Formula  Case  Theory  Remark  Result
AlN  Zn substituting for Al complexed with an interstitial H atom, total magnetic moment 0 μB for q = 0 and 1 μB for q = -1, metastable configuration at q = 0  HSE  one charge is never the lowest (negative U)  mass-weighted displacement ΔQ between the charge states (0/-1) 4.78 amu^½ Å; largest displacement of an atom between the charge states (0/-1) 1.56 Å
amorphous In-Ga-Zn oxide (In:Ga:Zn = 1:3:6)  Zn atom (neighbours O at 1.83 and 1.87 Å; nearest metal Ga at 2.62 Å; 2.04 Å from the defect) at an O vacancy holding one H (charge 0; as H on metal; the missing O was bonded to 2 Ga and 2 Zn; nearest metals Zn at 2.0 Å, Zn at 2.1 Å, Ga at 2.1 Å, Ga at 2.3 Å and Zn at 3.1 Å)  LAK on r2SCAN geometries  not checked against measurements; a learned potential made the glass; the isotropic part lacks core polarization; this form is never the stable one in HSE06  isotropic ⁶⁷Zn hyperfine coupling 165 MHz; principal ⁶⁷Zn hyperfine value (smallest in size) 148 MHz; principal ⁶⁷Zn hyperfine value (middle in size) 158 MHz; principal ⁶⁷Zn hyperfine value (largest in size) 188 MHz
AlH3(N(CH3)3)* → AlH2(N(CH3)3)* + H* on Ru(0001) precovered with 9.8 O per nm²  1.02 nm² surface supercell  harmonic transition-state theory on r2SCAN+rVV10//rev-vdW-DF2  the same calculation in rev-vdW-DF2 missed its lab check on clean surfaces' barriers; it may split as it lands; the layer rearranges into a higher form than its reference, and a lower one may exist; may be too fast, as any rise to the separated fragments isn't counted  log10 of the forward rate constant in s⁻¹ (200 °C) 4.5; log10 of the forward rate constant in s⁻¹ (300 °C) 5.9; log10 of the forward rate constant in s⁻¹ (400 °C) 6.9
amorphous In-Zn oxide (In:Zn = 1:3)  O atom (bonded to 2 In and 2 Zn; to 2 In and 1 Zn without the defect; 3.65 Å from the defect) at interstitial H (charge +1; as a hydroxyl; nearest metals Zn at 2.3 Å, Zn at 2.5 Å, In at 2.8 Å, In at 2.8 Å and In at 3.0 Å)  HSE06 on r2SCAN geometries  such values missed their lab check; a learned potential made the glass; includes a lasting rearrangement of the glass  quadrupole coupling C_Q of ¹⁷O 3.65 MHz